First-principles data

Gd₃BiO₇ [Cmcm] | r²SCAN | B/G: 1.95 | longitudinal sound velocity: 5.55 km/s | sound velocity v_T (shear mode): 3.06 km/s | v_m: 3.41 km/s | Debye temp.: 418 K | minimum lattice thermal conductivity κ_min: 1.1 W/mK
Mg₃Ir₂Al [Fd3̄m] | r²SCAN (remark: metallic, and in good metals electrons carry most of the heat) | B/G: 1.75 | longitudinal sound velocity: 5.04 km/s | sound velocity v_T (shear mode): 2.87 km/s | v_m: 3.19 km/s | Debye temp.: 371 K | minimum lattice thermal conductivity κ_min: 0.92 W/mK
CeB₂O₄Cl [P1̄] | r2SCAN+U | B/G: 2.19 | longitudinal sound velocity: 5.61 km/s | sound velocity v_T (shear mode): 2.99 km/s | v_m: 3.34 km/s | Debye temp.: 419 K | minimum lattice thermal conductivity κ_min: 1.1 W/mK
MnAl₂SeS₃ [P1] | r²SCAN | B/G: 1.86 | longitudinal sound velocity: 5.01 km/s | sound velocity v_T (shear mode): 2.80 km/s | v_m: 3.12 km/s | Debye temp.: 329 K | minimum lattice thermal conductivity κ_min: 0.74 W/mK
YSc₂ZrN₄ [R3m] | r²SCAN (remark: metallic, and in good metals electrons carry most of the heat) | B/G: 1.34 | longitudinal sound velocity: 8.76 km/s | sound velocity v_T (shear mode): 5.36 km/s | v_m: 5.92 km/s | Debye temp.: 764 K | minimum lattice thermal conductivity κ_min: 2.0 W/mK
GdPd2Ga [Pnma] | r²SCAN (remark: metallic, and in good metals electrons carry most of the heat) | B/G: 3.35 | longitudinal sound velocity: 4.04 km/s | sound velocity v_T (shear mode): 1.86 km/s | v_m: 2.10 km/s | Debye temp.: 237 K | minimum lattice thermal conductivity κ_min: 0.62 W/mK
Y₆WO₁₂ [R3̄] | r²SCAN | B/G: 2.13 | longitudinal sound velocity: 6.56 km/s | sound velocity v_T (shear mode): 3.53 km/s | v_m: 3.94 km/s | Debye temp.: 493 K | minimum lattice thermal conductivity κ_min: 1.3 W/mK
Ag₂Cr₂O₇ [C2/m] | r²SCAN | B/G: 3.35 | longitudinal sound velocity: 4.05 km/s | sound velocity v_T (shear mode): 1.87 km/s | v_m: 2.11 km/s | Debye temp.: 258 K | minimum lattice thermal conductivity κ_min: 0.73 W/mK
V₃Cr₂Mn [P4/mmm] | r²SCAN (remark: metallic, and in good metals electrons carry most of the heat) | B/G: 1.75 | longitudinal sound velocity: 5.47 km/s | sound velocity v_T (shear mode): 3.12 km/s | v_m: 3.46 km/s | Debye temp.: 442 K | minimum lattice thermal conductivity κ_min: 1.2 W/mK
MgCd₄O₅ [I4/mmm] | r²SCAN | B/G: 2.53 | longitudinal sound velocity: 5.56 km/s | sound velocity v_T (shear mode): 2.83 km/s | v_m: 3.17 km/s | Debye temp.: 407 K | minimum lattice thermal conductivity κ_min: 1.2 W/mK
FeIr₅ [P6̄2m] | r²SCAN (remark: metallic, and in good metals electrons carry most of the heat) | B/G: 2.24 | longitudinal sound velocity: 5.08 km/s | sound velocity v_T (shear mode): 2.69 km/s | v_m: 3.00 km/s | Debye temp.: 371 K | minimum lattice thermal conductivity κ_min: 1.0 W/mK
AuAs2Te [P2/m] | r²SCAN (remark: metallic, and in good metals electrons carry most of the heat) | B/G: 2.20 | longitudinal sound velocity: 3.62 km/s | sound velocity v_T (shear mode): 1.92 km/s | v_m: 2.15 km/s | Debye temp.: 226 K | minimum lattice thermal conductivity κ_min: 0.52 W/mK